First-principles data

According to r2SCAN, the Mo$_\text{Al}$ defect in zinc aluminate spinel (site fraction 1/8) has a substitution energy of 4.86 eV.
At the r2SCAN level, Sn$_{5}$Sc$_{3}$ in P$\bar{6}$2m, No. 189 shows a formation energy of -0.39 eV per atom.
According to r2SCAN, the (11-20) surface of K3Cl2I in P-3m1 (9.2 Å film) has an ionization potential of 5.50 eV.
According to HSE06, AlGd$_{3}$O$_{6}$ in Cmc2$_{1}$, No. 36 has a theoretical widest gap near the Fermi level of 5.679 eV, a theoretical gap between filled and empty levels of 5.679 eV and a largest spin moment on one atom of 6.930 μB.
At the r2SCAN level, a (11-20) film of BaSrCuGe (about 9 Å thick (on the ordered crystal's own axes)) shows a density of states within about 0.2 eV of the Fermi level of 0.594 states/eV per atom.
At the optB88-vdW level, the S$_\text{Se}$ defect (site 7 of 8) in MoWTa$_{2}$Se$_{8}$ in P1, No. 1 (site fraction 1/16) (remark: doubtful: it includes the strain energy of another functional's geometry) shows a substitution energy of -0.81 eV.
According to AM05, Pb4GeTe5 in I4 (remark: doubtful: it includes the strain energy of another functional's geometry) has a formation energy of -0.32 eV per atom.
According to BEEF-vdW, a (110)-cut slab of NiRh$_{2}$Cs$_{2}$S$_{4}$ (ca. 8 Å thick, in the ordered crystal's own setting, outermost S sites occupied by Te) has a theoretical band gap of 0.00 eV.
At the GFN1-xTB (tight binding) level, SiGe$_{3}$C$_{4}$ in Cm, No. 8 shows a theoretical band gap of 2.71 eV.
At the MS1 level, a neutral Si-on-Mn antisite (14-fold site) in MnFeSi in P3m1 (36-atom cell, from the pure elements) (remark: not the ground state; doubtful: it includes the strain energy of another functional's geometry) shows a formation energy of 0.30 eV.
At the r2SCAN level, the Ga$_\text{Co}$ defect in Co$_{2}$CdF$_{6}$ in P$\bar{3}$1m, No. 162 (site fraction 1/6) shows a substitution energy of -0.23 eV.
According to PET-MAD-S 1.6 (machine-learned potential), SnGe$_{2}$ in C2/m, No. 12 has a formation energy of 0.04 eV per atom.
According to HSE06, Al$_{3}$PdCa$_{2}$SrGe$_{2}$ in Amm2, No. 38 has a bulk modulus of 65 GPa.
According to r2SCAN+rVV10, the Co$_\text{Ru}$ defect (site 1 of 2) in 9R-barium ruthenate in R$\bar{3}$m, No. 166 (doped with 16.7% cobalt) has a density of states within about 0.4 eV of the Fermi level of 0.324 states/eV per atom, a spin polarisation near the Fermi level of 27.43 %, a net spin moment of the cell of 2.93 μB and a largest spin moment on one atom of 1.412 μB.
At the PBEsol level, a Zn$_{2}$Rh$_{3}$Mo(101) slab in P4/mmm, No. 123 (5.4 Å thin film) shows a density of states within about 0.2 eV of the Fermi level of 0.689 states/eV per atom.
At the r2SCAN level, the Cu$_\text{Au}$ defect in AuPt$_{3}$ in Pm$\bar{3}$m, No. 221 (site fraction 1/8) shows a density of states within about 0.4 eV of the Fermi level of 0.982 states/eV per atom.